Computed values

Si40O70 model of amorphous SiOₓ with x = 1.75, reaction Si-Si + HCl → Si-Cl + H-Si of one molecule with one Si-Si bond, attack at Si bearing 3 O and 1 Si, leaving Si bearing 3 O and 1 Si at 102°, 103° and 132° to the reacting bond, one 2.35 Å bond chosen for low transition-state energy
functional: r²SCAN+rVV10
remark: the glass is a bond-switching model
ZPE correction to the energy of the unreacted molecule next to the bond (relative to the free gas and bare glass): 0.06 eV
ZPE(products) − ZPE(free reactant molecule) − ZPE(empty glass): 0.11 eV

hydrogenated amorphous silicon carbonitride (SiCN:H) with 21% H (modelled as Si46N32C26H28), reaction Si-N + H2 → Si-H + H-N of one molecule with one Si-N bond, at one 1.79 Å bond picked as typical, with the attacked Si bonded to 4 N, and the leaving N to 3 Si at angles of 115° and 124° to the bond
functional: r²SCAN+rVV10
remark: the glass is a bond-switching model; this glass's gap and easiest reactions may be those of defects
ZPE correction to the energy of the unreacted molecule next to the bond (relative to the free gas and bare glass): 0.16 eV
ΔZPE‡ relative to the separated gas molecule and glass host: 0.12 eV
ZPE(products) − ZPE(free reactant molecule) − ZPE(empty glass): 0.32 eV

B-doped silica glass with B/Si = 4/15 (simulated as Si30B8O72), reaction B-O + H2 → B-H + H-O of one molecule with one B-O bond, for one 1.36 Å bond taken as typical, with O (linking 1 B and 1 Si at 125°) displaced from the attacked B (3-fold coordinated by O)
functional: r²SCAN+rVV10
remark: the glass is a bond-switching model
ZPE correction to the energy of the unreacted molecule next to the bond (relative to the free gas and bare glass): 0.03 eV

non-crystalline SnO2, reaction Sn-O + H2O → Sn-OH + H-O of one molecule with one Sn-O bond, one typical bond, r = 2.04 Å, θ(Sn–O–Sn) = 109°/133° to it, nearest neighbors of attacked Sn: 7 O, of leaving O: 3 Sn
functional: r²SCAN+rVV10
remark: a learned potential made the glass; other bonds change too
ZPE correction to the energy of the unreacted molecule next to the bond (relative to the free gas and bare glass): 0.13 eV
ZPE(products) − ZPE(free reactant molecule) − ZPE(empty glass): 0.16 eV

non-crystalline GeSe, reaction Ge-Se + HF → Ge-F + H-Se of one molecule with one Ge-Se bond, single site chosen for a low-energy product: bond length 2.4 Å, Ge under attack with 4 Se neighbors, departing Se with 2 Ge neighbors and a bond angle of 94°
functional: r²SCAN+rVV10
remark: a learned potential made the glass
ZPE correction to the energy of the unreacted molecule next to the bond (relative to the free gas and bare glass): 0.04 eV
ZPE(products) − ZPE(free reactant molecule) − ZPE(empty glass): -0.01 eV

amorphous Zn2SiO4, reaction Si-O + H2 → Si-H + H-O of one molecule with one Si-O bond, at one 1.65 Å bond picked for a low product, with the attacked Si bonded to 4 O, and the leaving O to 1 Si and 2 Zn at angles of 91° and 111° to the bond
functional: r²SCAN+rVV10
remark: a learned potential made the glass
ZPE correction to the energy of the unreacted molecule next to the bond (relative to the free gas and bare glass): 0.13 eV

non-crystalline Hf2Si2O5N2, reaction Hf-O + NH3 → Hf-NH2 + H-O of one molecule with one Hf-O bond, one site chosen for a low-lying TS, d(Hf–O) = 2.02 Å, ∠Hf–O–Hf = 104°, 6 O on the attacked Hf, 2 Hf on the leaving O
functional: r²SCAN+rVV10
remark: a learned potential made the glass; other bonds change too; includes a lasting rearrangement of the glass
ZPE correction to the energy of the unreacted molecule next to the bond (relative to the free gas and bare glass): 0.13 eV
ZPE(products) − ZPE(free reactant molecule) − ZPE(empty glass): 0.10 eV

non-crystalline TiSi2O6, reaction Ti-O + NH3 → Ti-NH2 + H-O of one molecule with one Ti-O bond, one typical bond, r = 1.93 Å, θ(Ti–O–Ti) = 92°/128° to it, nearest neighbors of attacked Ti: 5 O, of leaving O: 3 Ti
functional: r²SCAN+rVV10
remark: a learned potential made the glass; other bonds change too
ZPE correction to the energy of the unreacted molecule next to the bond (relative to the free gas and bare glass): 0.14 eV
ΔZPE‡ relative to the separated gas molecule and glass host: 0.04 eV
ZPE(products) − ZPE(free reactant molecule) − ZPE(empty glass): 0.10 eV

non-crystalline LaAlO3, reaction La-O + H2 → La-H + H-O of one molecule with one La-O bond, at a representative 2.68 Å La–O bond, with the attacked La coordinated by 6 O, and the leaving O by 1 Al and 3 La at 92°, 100° and 141° to that bond
functional: r²SCAN+rVV10
remark: a learned potential made the glass; other bonds change too
ZPE correction to the energy of the unreacted molecule next to the bond (relative to the free gas and bare glass): 0.20 eV